First-principles data

Task: estimate the DFT (r2SCAN) result for nitrogen substituting for oxygen adjacent to an aluminum vacancy defect in rhombohedral lanthanum aluminum oxide (in its lowest form at each charge) (remark: rough, as the host's stress is far from linear; the pair may not be bound; the supercell may bias an open shell's anisotropy; not checked against measurements).
Answer: lowest principal value of the elastic dipole (positive if it expands the crystal) (charge -3, Fermi level at the valence band top) 9.6 eV, middle principal value of the elastic dipole (positive if it expands the crystal) (charge -3, Fermi level at the valence band top) 14.5 eV and highest principal value of the elastic dipole (positive if it expands the crystal) (charge -3, Fermi level at the valence band top) 17.1 eV

Q: What does hybrid DFT (HSE06) give for the iron interstitial in theta-aluminium oxide (in the lowest form on its migration path) (remark: a rival form or path lies close; the supercell may bias an open shell's anisotropy; not checked against measurements)?
A: The lowest principal value of the elastic dipole (positive if it expands the crystal) (charge +3, Fermi level at the valence band top) is 13.6 eV, the middle principal value of the elastic dipole (positive if it expands the crystal) (charge +3, Fermi level at the valence band top) is 21.2 eV and the highest principal value of the elastic dipole (positive if it expands the crystal) (charge +3, Fermi level at the valence band top) is 27.6 eV.